Calculated properties

At the PBE+D3(BJ) level, In3GaSe3S (P3m1) (+2.25% biaxial strain in the (0001) plane) shows an out-of-plane strain ε⊥ for the (0001) orientation of -1.501 %. At the DFT-PBEsol level, TiTaC2 (R-3m) (-1.5% biaxial strain in the (0001) plane) shows an out-of-plane strain ε⊥ for the (0001) orientation of 0.957 %. At the DFT (r2SCAN) level, BaPt₅ (P6/mmm, no. 191) (-1.5% biaxial strain in the (0001) plane) shows an out-of-plane strain ε⊥ for the (0001) orientation of 1.242 %. At the DFT-PBE level, K2TaNbO6 (R3m) (+2.25% biaxial strain in the (0001) plane) shows an out-of-plane strain ε⊥ for the (0001) orientation of -0.940 %. According to DFT-PBE, ordered Cd₀.₅Zn₀.₅O (P3m1, no. 156) (+4.5% biaxial strain in the (0001) plane) has an out-of-plane strain ε⊥ for the (0001) orientation of -4.594 %. According to DFT-PBE, ordered In₀.₈Ga₀.₂Bi (R3m, no. 160) (+0.75% biaxial strain in the (0001) plane) has an out-of-plane strain ε⊥ for the (0001) orientation of -0.535 %. At the DFT-PBE level, ordered CuGa₀.₅Al₀.₅O₂ (P-3m1, no. 164) (+2% biaxial strain in the (0001) plane) shows an out-of-plane strain ε⊥ for the (0001) orientation of -0.741 %. At the DFT (r2SCAN) level, CuAlTi₂O₆ (R3, no. 146) (-2.25% biaxial strain in the (0001) plane) shows an out-of-plane strain ε⊥ for the (0001) orientation of 1.833 %. At the PBE+D3(BJ) level, WNbS₄ (P-6m2, no. 187) (+0.5% biaxial strain in the (0001) plane) shows an out-of-plane strain ε⊥ for the (0001) orientation of -0.100 %. According to DFT-PBEsol, ordered LiTa₀.₅Nb₀.₅O₃ (R-3, no. 148) (-1.2% biaxial strain in the (0001) plane) has an out-of-plane strain ε⊥ for the (0001) orientation of 0.887 %. According to DFT-PBE, Nb₇Co₆ (R-3m, no. 166) (+1.5% biaxial strain in the (0001) plane) has an out-of-plane strain ε⊥ for the (0001) orientation of -1.133 %. At the DFT-PBEsol level, WSiC2 (P3m1) (-1% biaxial strain in the (0001) plane) shows an out-of-plane strain ε⊥ for the (0001) orientation of 0.571 %.